BaO3Ti (C2221) by DFT (r2SCAN) -> density 5.66 g/cm³, cohesive energy 6.43 eV/atom; vs lab value: BaO3Ti (phase II): density = 6.02 g/cm³ (calculated density, as from X-ray cell)
SZr2 (Pnnm) by r2SCAN+rVV10 -> density 6.41 g/cm³, energy above competing phases -11 meV/atom, cohesive energy 6.30 eV/atom, states at Fermi level 0.55 per eV per atom